First-principles data

| Formula | Symmetry | Case | Theory | Remark | Surface energy [J/m2] |
|---|---|---|---|---|---|
| PdNiCu | I4mm | (110) surface, 7.5 Å film | vdW-DF-cx | doubtful: it includes the strain energy of another functional's geometry | 2.35 |
| hexagonal NaSrBi | No. 189 | (10-10) slab, 14.4 Å slab | PBEsol | - | 0.62 |